Calculated properties

Crystal	Space group	System	Method	Remark	CBM depth below vacuum [eV]	experimental value
(100)-oriented CaBiS$_2$Cl surface	C2/m, #12	d$_{slab}$ = 19.7 Å	DFT (PBEsol)	-	4.1	-
Tl3ClBr2	Immm	(100) surface, 11.5 Å film	hybrid DFT (HSE06)	-	2.9	-
Sn4GeSe5	I4	(100) surface, 13.9 Å film	DFT (r2SCAN)	-	3.8	-
LiAlSe2	Pna21	(010) surface, 16.5 Å film	DFT (LDA)	-	3.6	-
Hf$_5$S$_6$Se$_4$	C2/m, #12	2D form, 1-layer slab	HISS	-	4.8	-
(10$\bar{1}$0)-oriented BaGdO$_3$ surface	R$\bar{3}$c, #167	d$_{slab}$ = 7.1 Å	hybrid DFT (HSE06)	-	3.8	-
NbO$_2$I	-	2D form	DFT (r2SCAN)	-	4.7	-
(100)-oriented calcium hexafluorotitanate surface	C2/m, #12	d$_{slab}$ = 8.2 Å	HSEsol	-	4.1	-
(100)-oriented CsLiCdTe$_2$ surface	I$\bar{4}$m2, #119	d$_{slab}$ = 6.9 Å	DFT (PBEsol)	-	3.0	-
Hf$_2$ZrS$_3$Se$_3$	P31m, #157	2D form, 1-layer slab	HSEsol+SOC	doubtful	5.0	-
(110)-oriented CaInBr$_3$ surface	Cmcm, #63	d$_{slab}$ = 8.0 Å	hybrid DFT (HSE06)	-	2.7	-
(010)-oriented Cs$_2$WO$_2$F$_4$ surface	C2/m, #12	d$_{slab}$ = 9.2 Å	DFT (PBEsol)	-	3.5	-
YFBr$_2$	Immm, #71	2D form, 4-layer slab	optB86b-vdW	-	3.9	-
A-type Y2O3	P-3m1	(10-11) surface, 5.5 Å film	HISS	-	1.3	Y2O3 (Ia-3): electron affinity 1.84 eV
InSbSSe$_2$	P3m1, #156	2D form, 1-layer slab	rVV10	doubtful	4.8	-
In$_3$SeF$_7$	-	2D form	N12	doubtful	4.2	-
niobium oxide dibromide	C2, #5	2D form, 2-layer slab	DFT (LDA)	-	5.0	-
Cd4HgS4Te	Imm2	(100) surface, 6.4 Å film	hybrid DFT (HSE06)	-	3.9	-
Ca3TaN3	Cmcm	(001) surface, 5.1 Å film	DFT (r2SCAN)	-	2.0	-
(11$\bar{2}$0)-oriented CsBiSTe surface	R3m, #160	d$_{slab}$ = 10.9 Å	sX-LDA	-	2.8	-
(101)-oriented Cs$_2$TeI$_4$ surface	I4/mmm, #139	d$_{slab}$ = 19.3 Å	HISS	-	3.0	-
(100)-oriented Rb$_2$NiCl$_5$ surface	I4mm, #107	d$_{slab}$ = 10.5 Å	r2SCAN+rVV10	-	6.1	-
(100)-oriented Al$_2$MoO$_6$ surface	P4$_2$/mnm, #136	d$_{slab}$ = 4.5 Å	DFT (r2SCAN)	-	5.8	-
Cu2HfS3	P21/m	(010) surface, 7.3 Å film	DFT (r2SCAN)	-	3.8	-
(001)-oriented Rb$_2$TiBr$_4$I$_2$ surface	C2/m, #12	d$_{slab}$ = 12.4 Å	DFT (PBEsol)	-	4.6	-
(101)-oriented Na$_4$SnSe$_4$ surface	P$\bar{4}$2$_1$c, #114	d$_{slab}$ = 10.8 Å	DFT (PBEsol)	-	3.0	-
(11$\bar{2}$0)-oriented Sr$_2$AgO$_2$Br surface	R$\bar{3}$m, #166	d$_{slab}$ = 8.0 Å	HSE12s	-	1.5	-
(11$\bar{2}$0)-oriented SrPtWO$_6$ surface	P312, #149	d$_{slab}$ = 10.5 Å	DFT (LDA)	doubtful: a missing or small moment may come from starting with too little spin, or none	5.9	-
(010)-oriented Ba$_2$GeO$_2$Te$_2$ surface	P2$_1$/m, #11	d$_{slab}$ = 15.9 Å	HSE03	-	3.5	-
(110)-oriented AgGaOS surface	P2$_1$/c, #14	d$_{slab}$ = 9.2 Å	DFT (LDA)	-	4.6	-
Cd3SnSe4	I-42m	(100) surface, 15.6 Å film	N12	-	4.6	-
SnGeSe$_4$	C2/c, #15	2D form, 2-layer slab	HSE06+D3	-	5.4	-